{"formula": "ReIrAl3", "sg": "I4_1/amd", "xc": "DFT-r2SCAN", "energy of formation [eV per atom]": -0.61}
{"formula": "Ti2NbSi6", "sg": "P6222", "xc": "DFT-r2SCAN", "net moment [μB per atom]": 0.00}
{"formula": "ordered Hg0.5Cd0.5Te", "sg": "R3m", "xc": "DFT-HSE06", "calculated least direct gap [eV]": 0.59, "calculated band gap with spin-orbit coupling [eV]": 0.29}
{"formula": "PbCu6MnW8O32", "sg": "P1", "xc": "r2SCAN+U", "volume [Å³ per atom]": 11.4}
{"formula": "Sr5Mg24Ge18", "sg": "Cmmm", "xc": "DFT-r2SCAN", "volume [Å³ per atom]": 23.0}
{"formula": "(1 1 0) B2 ZrCo surface", "sg": "Pm-3m", "xc": "DFT-r2SCAN", "work function [eV]": 3.91}
{"formula": "(2 3 0) CdIn2GeN4 surface", "sg": "Pmn2_1", "xc": "DFT-r2SCAN", "surface energy [J/m²]": 1.50}
{"formula": "Li4CdGe2Te3Se4", "sg": "C2", "xc": "r2SCAN+rVV10", "net moment [μB per atom]": 0.00}